2H-SiC (P63mc), started as wurtzite | PBEsol | relative energy vs. the R3m polymorph 2.81 meV atom⁻¹